Calculated properties

When Fe₆Al₂GaB₆ [C2/m] is calculated with PBEsol+DMFT, the largest long-lived d-shell local moment in the paramagnetic state is 0.758 μB, the largest instantaneous d-shell magnetic moment is 1.812 μB and the m*/m_band is 2.225.